Computed values

Al2O3 (amorphous, bare surface), HfCl4 adsorbed on a full inhibitor layer of (dimethylamino)trimethylsilane (bound by SiMe3(NMe2) → SiC4H12N* + CH3*; 0.9 per nm²), in-plane cell area 1.11 nm², pressure of the gas 10 Pa / transition-state theory on ωB97M-V//r2SCAN+rVV10 (remark: not checked against measurements; one patch of a glass that a learned potential made; with estimated vibrations) / log10 of the equilibrium site occupancy (fraction of sites) by the intact molecule at 250 °C, neglecting reactions 0.0
TiN(100) (clean surface), (1-ethyl-1,4-cyclohexadiene)(ethylbenzene)ruthenium adsorbed on a full inhibitor layer of 3-hexyne (bound by hexyne → C6H9* + ½ H2; 2.8 per nm²), less one molecule per cell,, in-plane cell area 1.78 nm², pressure of the gas 10 Pa / transition-state theory on optB88-vdW//r2SCAN+rVV10 (remark: not checked against measurements; with estimated vibrations) / log10 of the equilibrium site occupancy (fraction of sites) by the intact molecule at 250 °C, neglecting reactions -4.3
amorphous SiO2 with 4.1 OH per nm², dimethylbis(methylcyclopentadienyl)hafnium adsorbed on a full inhibitor layer of acetic acid (bound by AcOH + OH* → C2H3O2* + H2O; 3.4 per nm²), 1.45 nm² cell, gas at 10 Pa / transition-state theory on HSE06-D3(BJ)//r2SCAN+rVV10 (remark: not checked against measurements; one patch of a glass that a learned potential made; the slab has a lower form; with estimated vibrations) / log10 of the equilibrium site occupancy (fraction of sites) by the intact molecule at 250 °C, neglecting reactions -6.2
clean (110) surface of tungsten, trichloro(cyclopentadienyl)hafnium adsorbed, in-plane cell area 1.13 nm², pressure of the gas 10 Pa / transition-state theory on r2SCAN+rVV10 (remark: the adsorbed molecule has a nearly broken bond) / log10 of the equilibrium site occupancy (fraction of sites) by the intact molecule at 250 °C, neglecting reactions 0.0
amorphous Ta2O5 with 4.7×10¹⁴ OH/cm², bis(ethylbenzene)molybdenum adsorbed, in-plane cell area 1.27 nm², pressure of the gas 10 Pa / transition-state theory on r2SCAN+rVV10 (remark: not checked against measurements; crowded by its periodic images; one patch of a glass that a learned potential made; the slab has a lower form) / log10 of the equilibrium site occupancy (fraction of sites) by the intact molecule at 250 °C, neglecting reactions -2.0
hydroxylated ZrO2(-111) in the monoclinic phase, with 4.5 bridging OH/nm², RuO4 adsorbed, in-plane cell area 1.33 nm², pressure of the gas 10 Pa / transition-state theory on rev-vdW-DF2//r2SCAN+rVV10 (remark: not checked against measurements; includes a rearrangement of the surface) / log10 of the equilibrium site occupancy (fraction of sites) by the intact molecule at 250 °C, neglecting reactions -3.6
amorphous HfO2 with 6.7 OH per nm², dichlorobis(cyclopentadienyl)hafnium adsorbed on a full inhibitor layer of acetic acid (bound by AcOH + OH* → C2H3O2* + H2O; 6.7 per nm²), less one molecule per cell,, 1.19 nm² cell, gas at 10 Pa / transition-state theory on r2SCAN+rVV10 (remark: not checked against measurements; a better pose may have been missed; one patch of a glass that a learned potential made; with estimated vibrations) / log10 of the equilibrium site occupancy (fraction of sites) by the intact molecule at 250 °C, neglecting reactions -7.3
β-Si3N4(0001) with 6.0 OH and 6.0 NH per nm², carrying the product of O-H* + Ru(EtCp)2 → O-Ru(EtCp)* + EtCpH, H2 adsorbed, in-plane cell area 1.50 nm², pressure of the gas 10 Pa / transition-state theory on rev-vdW-DF2//r2SCAN+rVV10 (remark: not checked against measurements; includes a rearrangement of the surface; the slab has a lower form) / log10 of the equilibrium site occupancy (fraction of sites) by the intact molecule at 250 °C, neglecting reactions -6.9
clean (0001) surface of ruthenium, tricarbonyl(1,3-cyclohexadiene)ruthenium adsorbed on a full inhibitor layer of (dimethylamino)trimethylsilane (bound by SiMe3(NMe2) → SiC5H14N* + ½ H2; 1.9 per nm²), less one molecule per cell,, in-plane cell area 1.57 nm², pressure of the gas 10 Pa / transition-state theory on r2SCAN+rVV10 (remark: not checked against measurements; the inhibitors move aside, over an unknown barrier; with estimated vibrations) / log10 of the equilibrium site occupancy (fraction of sites) by the intact molecule at 250 °C, neglecting reactions 0.0
clean (111) surface of platinum, MoOCl4 adsorbed, in-plane cell area 1.07 nm², pressure of the gas 10 Pa / transition-state theory on r2SCAN+rVV10 (remark: its electronic state is in doubt) / log10 of the equilibrium site occupancy (fraction of sites) by the intact molecule at 250 °C, neglecting reactions 0.0
clean (111) surface of copper, RuO4 adsorbed on a full inhibitor layer of benzotriazole (bound by benzotriazole → C6H4N3* + ½ H2; 4.7 per nm²), less one molecule per cell,, in-plane cell area 1.48 nm², pressure of the gas 10 Pa / transition-state theory on r2SCAN+rVV10 (remark: not checked against measurements; it binds more strongly between the inhibitors; the adsorbed precursor is ionized, so this holds only at about one per cell; with estimated vibrations) / log10 of the equilibrium site occupancy (fraction of sites) by the intact molecule at 250 °C, neglecting reactions -4.8
Si(100) (2×1) reconstructed surface with every dimer atom capped by one H, MoOF4 adsorbed, in-plane cell area 1.18 nm², pressure of the gas 10 Pa / transition-state theory on rev-vdW-DF2//r2SCAN+rVV10 (remark: not checked against measurements; an electron probably moves on adsorption) / log10 of the equilibrium site occupancy (fraction of sites) by the intact molecule at 250 °C, neglecting reactions -9.1